DFT results

free-standing (110) slab of tetragonal (P42/nmc) HfO₂ with 6 cation layers, HF adsorbed on both surfaces at 2 per 26 Å² each, indexed to lattice parameters 3.6, 3.6 and 5.2 Å by PBEsol on r²SCAN+rVV10 geometries (remark: not checked against measurements; it may have no barrier to the lower form; only metastable) -> surface energy (mean of both faces, relative to the crystal and free HF at 0 K) -1.00 J/m², energy relative to the bulk monoclinic (P21/c) phase and free HF at 0 K -135.8 meV per cation
free-standing (001) slab of polar orthorhombic (Pca21) ZrO₂ with 8 cation layers, P along c, adsorption of 1 OH⁻ on the P+ surface and 1 H⁺ on the P− surface per 27 Å² by HSE06 on r²SCAN+rVV10 geometries (remark: not checked against measurements) -> surface energy (mean of both faces, relative to the crystal and free H2O at 0 K) 1.18 J/m², energy relative to the bulk monoclinic (P21/c) phase and free H2O at 0 K 308.4 meV per cation, energy of the crystal that it was cut from relative to the bulk monoclinic (P21/c) phase 62.7 meV per cation
a free-standing (010) film of 6 cation layers cut from polar orthorhombic (Pca21) Hf0.5Zr0.5O2, polar axis c, Hf and Zr in alternate planes, at +1.5% biaxial strain, bare by PBEsol in Quantum ESPRESSO on r²SCAN+rVV10 geometries (remark: not checked against measurements; it may have no barrier to the lower form; only metastable) -> surface energy (mean of both faces, relative to the equally strained crystal) 1.73 J/m²